| crystal | space group | functional | result |
|---|---|---|---|
| K2MnU3O11 | R-3c | r2SCAN+U shifted to the HSE06 gap | refractive index n (λ → ∞) 2.12; ε∞ 4.50; index of refraction at 589 nm 2.22; long-wavelength refractive-index anisotropy 0.033; birefringence (λ = 589 nm) 0.016; V-number 14 |
| C₂₀H₁₅BrN₂OS | P1̄, #2 | r2SCAN+rVV10 shifted to the HSE06 gap | refractive index n (λ → ∞) 1.86; ε∞ 3.44; index of refraction at 589 nm 1.92; long-wavelength refractive-index anisotropy 0.219; birefringence (λ = 589 nm) 0.249; V-number 16 |
| La₂Te₂S | Cmc2₁, #36 | r2SCAN+rVV10 shifted to the HSE06 gap | refractive index n (λ → ∞) 2.79; ε∞ 7.76; index of refraction at 589 nm 3.18; long-wavelength refractive-index anisotropy 0.053; birefringence (λ = 589 nm) 0.080; photon energy at which the direct absorption coefficient reaches 1 μm⁻¹ 2.19 eV |
| Cd₃Te₂S | P3m1, #156 | r2SCAN shifted to the HSE06 gap with spin–orbit coupling | refractive index n (λ → ∞) 2.64; ε∞ 6.95; index of refraction at 589 nm 2.75; long-wavelength refractive-index anisotropy 0.009; birefringence (λ = 589 nm) 0.070; photon energy at which the direct absorption coefficient reaches 1 μm⁻¹ 0.74 eV |